First-principles data

formula  space group  case  theory  ¹³C Fermi contact term a [MHz]  ¹³C anisotropic hyperfine parameter b (A∥ = a + 2b) [MHz]  Voronoi spin population of the atom [electrons]
4H-SiC  P63mc  C on Si's site next to Si on C's site, 4H polytype, charge +1, spin 1/2, on the hexagonal site of C and the quasi-cubic site of Si, about Cs symmetry, nucleus: C with 3 C at 1.64 to 1.65 Å and 1 Si at 1.84 Å, part of the defect, 1.84 Å from the atom with the most spin  DD-PBE0 on HSE06 geometries  -4.82  0.77  0.001
cubic diamond (C)  -  substitutional Li impurity (Li(C)), charge 0, spin 3/2, about C3v symmetry, nucleus: C with 4 C at 1.49 to 1.55 Å, 4.16 Å from the atom with the most spin, mean of 3 alike  PBEsol on HSE06 geometries  -3.23  0.90  0.013